crystal, space group, system, method, result, observed
rhombohedral MoB2, -, "Cd-for-Mo substitution (Cd_Mo), 1 out of 8", HISS, electronic DOS in a window of about ±0.4 eV centered on the Fermi energy 0.170 states/eV per atom, -
intermetallic Nb7Au, "P4/mmm, #123", "neutral B interstitial (B_i), calculated in a cell of 32 atoms", HSE03, electronic DOS in a window of about ±0.4 eV centered on the Fermi energy 0.732 states/eV per atom, -
intermetallic Ba2SrAg6, "P6/mmm, #191", "Pb-for-Ag substitution (Pb_Ag), 16.7% Pb-doped", TASK, electronic DOS in a window of about ±0.4 eV centered on the Fermi energy 0.516 states/eV per atom, -
NbAgGa2, P4/mmm, "Al substituting for Ga, 1 in 16", r2SCAN, electronic DOS in a window of about ±0.4 eV centered on the Fermi energy 0.281 states/eV per atom, -
Mg2Cu3P (magnesium copper phosphide), "P6_3/mmc, #194", "Au-for-Mg substitution (Au_Mg), 1 out of 12", LDA, electronic DOS in a window of about ±0.4 eV centered on the Fermi energy 0.227 states/eV per atom, -
CeAg2In, Fm-3m, -, TASK, electronic DOS in a window of about ±0.4 eV centered on the Fermi energy 0.766 states/eV per atom; spin polarisation near the Fermi level 51.45 %; largest local magnetic moment (spin contribution) 0.899 μB, "ordered moment 0.97 μB (L2_1 (Heusler), for Ce, neutron diffraction)"
intermetallic BaCd2, "Imma, #74", "La-for-Ba substitution (La_Ba), 1 out of 8", vdW-DF-cx, electronic DOS in a window of about ±0.4 eV centered on the Fermi energy 0.789 states/eV per atom, -
Hf4C2AsS, "P-6m2, #187", "Bi-for-As substitution (Bi_As), 1 out of 4", r2SCAN, electronic DOS in a window of about ±0.4 eV centered on the Fermi energy 0.303 states/eV per atom, -
intermetallic Mg2RuPt9, "P4/mmm, #123", "neutral vacant Pt site (Va_Pt) (site 3 of 4), calculated in a cell of 24 atoms", OFR2, electronic DOS in a window of about ±0.4 eV centered on the Fermi energy 0.965 states/eV per atom, -
intermetallic Sr2Ni4MgZn5, "Cmmm, #65", -, PBEsol, electronic DOS in a window of about ±0.4 eV centered on the Fermi energy 0.511 states/eV per atom; VRH shear modulus G 39.55 GPa; aggregate Young's modulus Y (VRH) 102.3 GPa; max. Γ phonon freq. (computed cell) 323.4 1/cm; alloy formation enthalpy from the P6/mmm parent compounds SrNi2Zn3 and SrNi2Mg3 -2.332 meV atom⁻¹; isotropic Poisson ratio (VRH) 0.294, -
Sc2Fe3Si (scandium iron silicide), "P6_3/mmc, #194", "As-for-Si substitution (As_Si), 1 out of 6", PBEsol, electronic DOS in a window of about ±0.4 eV centered on the Fermi energy 0.768 states/eV per atom; spin polarisation near the Fermi level -6.18 %; net spin magnetic moment per cell 21.86 μB; largest local magnetic moment (spin contribution) 1.468 μB, -
Ba4PoI4, "C2/m, #12", "S-for-I substitution (S_I) (5-fold site), 1 out of 12", mBEEF, electronic DOS in a window of about ±0.4 eV centered on the Fermi energy 0.433 states/eV per atom, -
CaFeCoC2 (calcium iron cobalt carbide), "I-4m2, #119", "Cd-for-Ca substitution (Cd_Ca), 1 out of 5", LDA, electronic DOS in a window of about ±0.4 eV centered on the Fermi energy 0.414 states/eV per atom, -
ScZnVO4 (scandium zinc vanadium oxide), "Imma, #74", "neutral Sc-on-Zn antisite (Sc_Zn), calculated in a cell of 28 atoms", PBEsol, electronic DOS in a window of about ±0.4 eV centered on the Fermi energy 0.287 states/eV per atom; spin polarisation near the Fermi level 84.96 %; net spin magnetic moment per cell 8.986 μB; largest local magnetic moment (spin contribution) 1.681 μB, -
intermetallic Ca2Cu7Al3, "P2/m, #10", "Si-for-Al substitution (Si_Al) (next to 2 Al and 6 Cu), 1 out of 6", HSE06, electronic DOS in a window of about ±0.4 eV centered on the Fermi energy 0.340 states/eV per atom, -
intermetallic W4Ru6NiPt, "P1, #1", -, vdW-DF2, electronic DOS in a window of about ±0.4 eV centered on the Fermi energy 1.025 states/eV per atom, -